1. Mg6NiCrO8 [P4/mmm]: HSE06 calculated bandgap energy 2.6 eV